At the r2SCAN meta-GGA level, monoclinic YSc4N5 (C2/m, no. 12) shows a unit-cell edge length a of 10.77 Å, a b lattice parameter of 3.247 Å and a c-axis length of 7.967 Å.
According to DFT (PBE), orthorhombic Ta3AlCN3 (Pmm2, no. 25) has an electronic density of states near the Fermi level (within about 0.4 eV) of 0.294 states/eV per atom.
At the PET-OMat-S (machine-learned potential) level, monoclinic CoNi2Sn2S2 (C2/m, no. 12) shows a cell volume per atom of 16.3 Å³ per atom.
According to PET-OMat-S (machine-learned potential), FeSi-type RuSi (P213, no. 198) has a cell volume per atom of 13.3 Å³ per atom.
According to r2SCAN meta-GGA, trigonal CuNiSe2 (P3m1, no. 156) has a unit-cell edge length a of 3.807 Å and a c-axis length of 17.53 Å.
According to DFT-LDA, CuPt-ordered In0.5Ga0.5Sb has a unit-cell edge length a of 4.409 Å and a c-axis length of 21.65 Å.
According to PBE+D3(BJ), orthorhombic ordered Sn0.5Ge0.5O2 (Cmmm, no. 65) has a computed largest gap near E_F of 1.030 eV and a computed energy gap between occupied and unoccupied states of 1.030 eV.
According to PBE+D3(BJ), monoclinic InNbSe2Te2 (P2/m, no. 10) has a unit-cell edge length a of 6.116 Å, a b lattice parameter of 3.672 Å and a c-axis length of 6.980 Å.
According to DFT-LDA, orthorhombic TiGeO4 (Cmmm, no. 65) has a computed largest gap near E_F of 0.999 eV and a computed energy gap between occupied and unoccupied states of 0.999 eV.
At the r2SCAN meta-GGA level, the rhombohedral ordered Ga0.8Al0.2P (11-20) surface (R3m, no. 160) (thickness t = 5.8 Å) shows a surface energy of 1.00 J m-2.
At the PET-OMAD-S (machine-learned potential) level, monoclinic Cd6Se3TeS2 (Cm, no. 8) shows a cell volume per atom of 27.8 Å³ per atom.
At the DFT-LDA level, Al substituting for Si in TaSi3Ge4 (P-43m) (8.33% Al) (remark: doubtful) shows an electronic density of states near the Fermi level (within about 0.4 eV) of 0.318 states/eV per atom.
According to r2SCAN meta-GGA, a neutral vacancy on the oxygen sublattice (V_O) (site 3 of 6) in trigonal MgCd3Zn2O6 (P3m1, no. 156) (periodic cell with 36 atoms) has a mean outward NN displacement Δr around the defect of -0.244 Å and a maximum host-atom displacement Δr_max of 0.311 Å.
At the DFT (PBEsol) level, monoclinic ordered Ga0.5Al0.5P (Pm, no. 6) shows a unit-cell edge length a of 7.720 Å, a b lattice parameter of 3.860 Å, a c-axis length of 10.89 Å and a lattice angle β of the conventional cell of 90.00 deg.
According to DFT (PBE), rhombohedral AlCu (R-3m, no. 166) (remark: doubtful) has an average band velocity magnitude at E_F of 7.664 10⁵ m/s.
At the r2SCAN meta-GGA level, monoclinic ordered Ta0.6Nb0.4C (C2/m, no. 12) shows an electronic density of states near the Fermi level (within about 0.4 eV) of 0.327 states/eV per atom.